Task: estimate the DFT-r2SCAN result for BaSe₁₂Sr₃Zr₄ (Pm, #6).
Answer: bulk modulus 49 GPa

Q: What does DFT-r2SCAN give for GeMg₃O₅ (P6₃mc, #186)?
A: The bulk modulus is 123 GPa.

Task: estimate the DFT-r2SCAN result for Nb2Mn3Ni (P63/mmc).
Answer: bulk modulus 134 GPa

Task: estimate the r2SCAN+rVV10 result for O₂Ti₅ (C2/c, #15).
Answer: bulk modulus 180 GPa

Q: What does DFT-r2SCAN give for CoGaMnV (P4̄3m, #215)?
A: The bulk modulus is 96 GPa.

Task: estimate the r2SCAN+rVV10 result for Mg6AgIn3 (P21/m).
Answer: bulk modulus 49 GPa

Q: What does DFT-r2SCAN give for HgInPSe (R3m)?
A: The bulk modulus is 59 GPa.

Task: estimate the r2SCAN+U result for CaV2(AsO4)2F2 (C2).
Answer: bulk modulus 83 GPa

Q: What does r2SCAN+rVV10 give for As₈S₃ (R3̄m, #166)?
A: The bulk modulus is 36 GPa.

Q: What does DFT-r2SCAN give for AlAs₃Ba₃ (Cmce, #64)?
A: The bulk modulus is 40 GPa.

Task: estimate the r2SCAN+U result for Hg2WO4 (C2/c).
Answer: bulk modulus 65 GPa

Task: estimate the DFT-r2SCAN result for N₅Ti₈ (P4̄m2, #115).
Answer: bulk modulus 220 GPa

Q: What does r2SCAN+U give for GeNiO₆Te (P4₂nm, #102)?
A: The bulk modulus is 212 GPa.

Q: What does r2SCAN+rVV10 give for O₁₂W₄Zr (I4/mmm, #139)?
A: The bulk modulus is 178 GPa.

Q: What does r2SCAN+U give for As₂Cu₂Mg₃O₁₀ (P1̄, #2)?
A: The bulk modulus is 69 GPa.

Q: What does DFT-r2SCAN give for AsNb₂Ni (P2₁/m, #11)?
A: The bulk modulus is 206 GPa.

Q: What does r2SCAN+rVV10 give for As₂S₄Sn₃Te₂ (R3̄m, #166)?
A: The bulk modulus is 44 GPa.

Task: estimate the DFT-r2SCAN result for LaTi2O5 (Pmmn).
Answer: bulk modulus 77 GPa

Q: What does DFT-r2SCAN give for Hf₃NPt (Pnma, #62)?
A: The bulk modulus is 191 GPa.

Task: estimate the DFT-r2SCAN result for Al₃GaMn (Imma, #74).
Answer: bulk modulus 85 GPa

Task: estimate the DFT-r2SCAN result for Y2CuS (Cmcm).
Answer: bulk modulus 85 GPa

Q: What does r2SCAN+U give for gallium orthovanadate (GaVO₄) (Cmcm, #63)?
A: The bulk modulus is 112 GPa.

Task: estimate the DFT-PBEsol result for Bi6IrO12 (R-3).
Answer: bulk modulus 107 GPa

Q: What does r2SCAN+rVV10 give for Ge3AsP2 (C2/m)?
A: The bulk modulus is 34 GPa.